First-principles data

Within RPBE on rescaled r2SCAN geometries, a self-supporting film (orientation (0001), thickness 1.07 nm) of Ru (space group P63/mmc, hexagonal) (slab of 5 atomic layers, ordered N adlayer (7.9 atoms/nm²) on the top surface, 300 K, transport along [1-100]) (remark: not checked against measurements) is found to have a ballistic conductance divided by width (Gb/W) of 18.5 G₀/nm, a ballistic conductance normalised to cross-sectional area of 1.33 ×10¹⁵ S/m², a ballistic conductance per unit area relative to bulk of 0.963, a fraction of bulk conductivity at the same constant scattering time of 0.648 and a ballistic conductance normalized to the clean-film value in the same crystallographic direction of 0.778. Sc3Ni4Ge4 (space group Immm) (r2SCAN structure, axes a < b < c) was studied in HSE06 + Boltzmann transport with a constant relaxation time (remark: the same calculation in r2SCAN missed its lab check on Hall coefficients for a constant mean free path), where its ordinary Hall coefficient R0 at 295 K in a weak field parallel to a (negative for electron-like carriers) equals 1.64 ×10⁻¹⁰ m³/C, its ordinary low-field Hall coefficient RH for B ∥ b at 295 K (negative for electrons) equals 0.992 ×10⁻¹⁰ m³/C, its ordinary weak-field Hall coefficient at 295 K with the field along the c axis (negative for electron-like carriers) equals 3.07 ×10⁻¹⁰ m³/C and its ordinary RH at 295 K (low-field limit, directional average, negative if electron-like) equals 1.90 ×10⁻¹⁰ m³/C. Within transition-state theory on ωB97M-V//r2SCAN+rVV10, the reaction O-[C3H9Si]* + RuCp2 → O-Ru(C5H5)* + [C3H9Si]C5H5 (RuCp2 = bis(cyclopentadienyl)ruthenium) at a full inhibitor layer of (dimethylamino)trimethylsilane (bound by SiMe3(NMe2) + H* → SiC3H9* + C2H7N; 0.7 per nm²) on methylated amorphous SiO2 (a model of SiOCH), with 2.8 Si-CH3 and 1.4 OH per nm² (1.45 nm² cell, gas at 10 Pa) (remark: not checked against measurements; a higher saddle may lie on the way; from a constrained structure, not a true saddle; one patch of a glass that a learned potential made; the slab may have a lower form; with estimated vibrations) is found to have a base-10 logarithm of the unimolecular rate constant from the adsorbed state in s⁻¹ at 250 °C of -22.8. the gas-phase electron-impact dissociative ionization TaO + e⁻ → Ta⁺ + O + 2e⁻ was studied in ωB97M-V//ωB97X-D3(BJ) (remark: not checked against measurements; an atom's spin-orbit lowering may be too small), where its 0 K thermochemical limit for the reaction equals 15.39 eV. Within B3LYP-D4/C-PCM with 12 explicit outer waters, the uncharged aqueous species [Co(HO2)(H2O2)(O2)(H2O)3] (octahedral, quintet, ligand bound by 2 O and 1 OH, protonated at O ×2 and coordinated O; ligand, in any protonation state: peroxide) (remark: a ligand is largely a radical, so the oxidation state is only formal) is found to have a Co–O(ligand) distance (mean) of 2.037 Å, a mean bond length from Co to the ligand's OH of 2.327 Å, an average Co–OH₂ bond length of 2.156 Å, a H-bond count with outer waters (solute as donor) of 6 and a number of hydrogen bonds accepted from outer-sphere water molecules of 6. Within transition-state theory on HSE06-D3(BJ)//r2SCAN+rVV10, the reaction N-H* + Hf(NMe2)4 → N-Hf(NMe2)3* + HNMe2 (Hf(NMe2)4 = tetrakis(dimethylamido)hafnium) at a full inhibitor layer of butyltrihydroxysilane (bound by Si(nBu)(OH)3 + NH2* → SiC4H11O3* + NH3; 3.4 per nm²), less one molecule per cell, on NH2/NH-terminated amorphous Si3N4 (4.3 NH2/nm², 4.3 NH/nm²) (1.16 nm² supercell, gas pressure 10 Pa) (remark: not checked against measurements; an unconfirmed saddle; its edge-sharing tetrahedra may be unusually reactive; one patch of a glass that a learned potential made; the reference layer relaxed to a lower form; the separated products may be too high; the slab has a lower form; with estimated vibrations) is found to have a lg(r_net / s⁻¹) per site, competing pathways excluded, T = 150 °C of -10.5, a lg(r_net / s⁻¹) per site, competing pathways excluded, T = 250 °C of -9.7 and a lg(r_net / s⁻¹) per site, competing pathways excluded, T = 350 °C of -9.2. Within TASK, an O vacancy near the SiO2/4H-SiC(11-20) interface (z = 1.7 Å into a-SiO2 (z = 0 at interface 2), bonding neighbors: 2 Si) (remark: one site in one model; one charge is only metastable; the same calculation in HSE06 missed its lab check) is found to have a defect level (0/-1) above EV of 4H-SiC of 3.28 eV. Within HISS, an N dangling bond (backed by two Si) near the interface of Si3N4 on the polar faces of Al0.25Ga0.75N (5.2 Å into the amorphous Si3N4 from interface 1, the metal face, (0001), of Al0.25Ga0.75N against Si3N4, total charge 0, reaction: N• + H2 → N-H + H) (remark: one path at one site in one model; not checked against measurements) is found to have an EIS relative to neutral DB + H2(g) of 0.38 eV, a saddle-point energy relative to the neutral dangling bond and H2 at infinite separation of 1.16 eV, a final-state energy on the reaction path, measured from the unreacted neutral dangling bond and isolated H2 of 0.20 eV and a ΔE_rxn (separated reactants → separated products) of 0.03 eV. Li2PdH2 (space group I4/mmm) (r2SCAN structure) was studied in r2SCAN, where its mean Fermi velocity vF equals 7.99 ×10⁵ m/s. Within PBEsol, the step running along the [001] direction on the (110) facet of AlNi (space group Pm-3m, cubic) (unreconstructed monolayer-high step on vicinal (320) with 10.1 Å wide terraces, second most favorable edge termination in PBEsol at the midpoint of the chemical potential range, 8-fold Ni as its least coordinated atom, Al-deficient by 0.5 atoms per step repeat compared with bulk plus terraces, average for 10-fold coordinated Al with a 2.98 Å bond cutoff) is found to have an outward relaxation perpendicular to the vicinal surface relative to the bulk-terminated position of 0.07 Å and an average relative bond-length change Δd/d_bulk of 0.7 %. Within HSE06-D3(BJ)//r2SCAN+rVV10, the reaction Mg* + PMe3(g) → Mg(PMe3)* at a top Mg atom (originally bonded to 5 F) on (110)-oriented MgF2 surface (surface area of 1.58 nm² per cell) (remark: not checked against measurements) is found to have a reaction energy ΔE for taking up the ligand of -1.51 eV. Within rev-vdW-DF2, the Se adatom on freestanding monolayer 2H-WSe2 under 2% biaxial tensile strain is found to have a preferred charge state when the Fermi level lies at the middle of the band gap of 0.00 e. a SiTi(111) slab (space group Pnma, orthorhombic) (outer planes as cut: Si/Ti/Ti/Si at depths of 0.0/0.3/0.5/0.8 Å, axes: 6.5 × 3.6 × 5.0 Å) was studied in optB88-vdW//rev-vdW-DF2 (remark: not checked against measurements), where its WF equals 4.28 eV. Within HSE06 on r2SCAN geometries, a Zn atom (neighbours O at 1.91 and 1.92 Å; nearest metal Ga at 2.66 Å; 2.25 Å from the defect) with the most spin in its sphere at an O vacancy holding one H (charge 0; as H on metal; the missing O was bonded to 2 Ga and 2 Zn; nearest metals Zn at 1.9 Å, Ga at 2.1 Å, Ga at 2.1 Å, Zn at 2.3 Å and Zn at 3.2 Å) in a-GaZnO (Ga:Zn = 1:1) (remark: not checked against measurements; a learned potential made the glass; the isotropic part lacks core polarization; this form is never the stable one in HSE06) is found to have an isotropic value of the ⁶⁷Zn hyperfine A tensor of 436 MHz, a principal ⁶⁷Zn hyperfine coupling constant of smallest magnitude of 422 MHz, a ⁶⁷Zn HFC tensor principal value of intermediate magnitude of 426 MHz and a principal value of A(⁶⁷Zn) with the largest magnitude of 460 MHz. the surface reaction HF(ads) → F(ads) + H(ads) on Co(0001) was studied in optB88-vdW//rev-vdW-DF2 (remark: not checked against measurements), where its surface reaction energy ΔE, each adsorbate in its own cell equals -0.90 eV. gaseous Nb(NEt2)2 (name: bis(diethylamido)niobium) was studied in binary-encounter-Bethe (BEB) theory on Hartree-Fock orbitals with an ωB97M-V threshold (remark: not checked against measurements; Hartree-Fock's electronic state may differ from DFT's), where its electron-impact TICS at 50 eV equals 29.8 Å², its electron-impact TICS at 70 eV equals 31.5 Å², its electron-impact TICS at 100 eV equals 30.6 Å², its electron-impact TICS at 200 eV equals 24.2 Å², its electron-impact TICS at 500 eV equals 14.2 Å² and its electron-impact TICS at 1000 eV equals 8.58 Å². The metal with the most spin at an O vacancy (charge +1) in amorphous InGaZnO4 (cooled at 270 K/ps) was studied in r2SCAN (remark: not checked against measurements; a learned potential made the glass; this method's Ga and In couplings were 30 to 70% too small in two measured radicals; the isotropic part lacks core polarization; such forms are almost never the stable ones; most sites may ionize in a larger cell; some sites aren't minima in HSE06), where its isotropic ¹¹⁵In hyperfine coupling (mean over 13 sites where that is In) equals 2930 MHz, its ¹¹⁵In contact hyperfine constant (min over sites where that atom is In, N = 13) equals 1457 MHz, its A_iso(¹¹⁵In) (max. of 13 sites where that metal is In) equals 5102 MHz, its scatter (1σ) of the isotropic ¹¹⁵In hyperfine coupling (over 13 sites where that is In) equals 1240 MHz, its isotropic ¹¹⁵In hyperfine coupling (mean over the 9 sites where it's bonded to 4 O) equals 2961 MHz and its isotropic ¹¹⁵In hyperfine coupling (mean over the 3 sites where it's bonded to 5 O) equals 3116 MHz. the gas-phase reaction CH3CH(CH3)NCHCHNH → CH3CHCH3 + NHCHCHN was studied in RPBE//PBE0-D3(BJ) (remark: not checked against measurements), where its reaction enthalpy at 298 K equals 269.9 kJ/mol. Within PBE0-D3(BJ)//ωB97X-D3(BJ), the electron-induced loss of a singly charged bromine cation from gas-phase NbOBr leaving neutral NbO and 2 free electrons (remark: not checked against measurements) is found to have a 0 K thermochemical limit for the reaction of 15.56 eV. CsCl-type MgPd (space group Pm-3m) (r2SCAN structure) was studied in PBEsol (remark: the lattice has imaginary phonons at 295 K in one or more functionals), where its mean Fermi velocity vF equals 9.41 ×10⁵ m/s. Within HSE06, PuNi3-type Ir3Y (r2SCAN-relaxed structure) is found to have a ballistic-limit conductance per cross-sectional area, current crossing the (0001) plane of 0.484 ×10¹⁵ S/m², a ballistic-limit conductance per cross-sectional area, current crossing the (10-10) plane of 0.455 ×10¹⁵ S/m², a ballistic-limit conductance per cross-sectional area, current crossing the (11-20) plane of 0.455 ×10¹⁵ S/m² and a ballistic-limit conductance per cross-sectional area, current crossing the (10-11) plane of 0.463 ×10¹⁵ S/m². The reaction Si (adatom) + Al (top layer) → Si (top layer) + Al (adatom) (an adatom's exchange into the top layer) on clean AlAs(110) (1.36 nm² cell) was studied in transition-state theory on HSE06-D3(BJ)//r2SCAN+rVV10 (remark: not checked against measurements; a structure isn't fully relaxed), where its log10(k/s⁻¹) at 400 °C equals 2.5, its log10(k/s⁻¹) at 550 °C equals 4.4 and its log10(k/s⁻¹) at 700 °C equals 5.8. Within HSE06, an O vacancy (charge +1; the missing O was bonded to 3 In; nearest metals In at 1.9 Å, In at 2.1 Å, In at 2.7 Å, Zn at 3.2 Å and In at 3.6 Å) in amorphous In-Ga-Zn oxide (In:Ga:Zn = 3:1:1) (remark: not checked against measurements; a learned potential made the glass) is found to have a relative energy referenced to the average of the two adjacent charge states (if positive, not stable at any Fermi level) of 1.04 eV. Within PBEsol on r2SCAN+rVV10 geometries, a free-standing (011) film of 10 cation layers cut from polar orthorhombic (Pca21) HfO2 (polar axis c, bare) (remark: not checked against measurements; includes the effect of the field from its faces' net charge; it may have no barrier to the lower form; only metastable) is found to have a surface excess energy per unit area relative to the parent crystal, averaged over both sides of 1.857 J/m² and an energy above the bulk monoclinic (P21/c) polymorph of 490.4 meV per cation. an isolated neutral Cl–Br atom pair (lowest-energy spin-unrestricted solution found) was studied in scalar-relativistic Hartree-Fock (remark: unlike r2SCAN's), where its twice the total spin projection (2S_z) at 0.8 Å equals 4. the step in which adsorbed CH3NCH2 and adsorbed O react to give adsorbed CH3NCH and adsorbed OH on Mo(321) was studied in rev-vdW-DF2 (remark: this method missed its lab check), where its activation barrier with respect to the separately adsorbed reactants equals 1.33 eV. Within transition-state theory on RPBE//r2SCAN+rVV10, the reaction H* + H* → H2(g) (recombinative desorption) at two bonded surface atoms (Ga-H and As-H) on otherwise clean GaAs(110) (1.35 nm² cell) (remark: r2SCAN+rVV10 missed its lab check on barriers; a higher saddle may lie on the way) is found to have a log10(k/s⁻¹) at 400 °C of 4.1, a log10(k/s⁻¹) at 550 °C of 5.7 and a log10(k/s⁻¹) at 700 °C of 6.9. the exchange reaction AlF3(g) + BCl3(g) → AlClF2(g) + BCl2F(g) was studied in r2SCAN-D4//ωB97X-D3(BJ) (remark: not checked against measurements), where its enthalpy of reaction at 298 K equals -38.7 kJ/mol. a 3-atom Al cluster on monolayer WS2 (unreacted with the surface) was studied in rev-vdW-DF2 (remark: the same calculation in r2SCAN+rVV10 missed its lab check; the program warned about an electronic state), where its energy of the heaped or upright form less the flat-lying form equals 0.28 eV. interstitial hydrogen in amorphous indium gallium zinc oxide (In:Ga:Zn = 1:1:2) was studied in HSE06 (remark: a learned potential made the glass; not checked against measurements; some of its traps are shallow in r2SCAN, and may ionise in a larger cell), where its σ[E(OH + 2 adjacent trapped e⁻) − E(hydride)] across sites for q = -1 equals 0.34 eV. Within r2SCAN + Boltzmann transport with a constant mean free path, B19 IrMo (space group Pmma, orthorhombic) (r2SCAN-relaxed structure, b < a < c) (remark: not checked against measurements) is found to have a transverse orbital magnetoresistance Δρ/ρ at Bλ = 100 T nm (averaged over three axes) of 0.92 %, a transverse orbital magnetoresistance Δρ/ρ at Bλ = 1000 T nm (averaged over three axes) of 21 %, an orbital LMR at B × MFP = 100 T nm (mean of three axes) of 0.25 % and an orbital LMR at B × MFP = 1000 T nm (mean of three axes) of 5.1 %. Within rev-vdW-DF2, the band of the Al-N stretch of NH2 bonded to Al (mixed with the motion of the slab's own bonds; wag of NH2 bonded to Al; the lower in wavenumber of 2 such; 11 modes per cell) on AlN(0001) with NH3 on one quarter of the topmost Al atoms and NH2 on all the others (in-plane cell area of 1.0 nm²) (remark: the slab has an unscreened polarization field) is found to have a harmonic vibrational frequency (intensity-weighted average) of 637 cm⁻¹.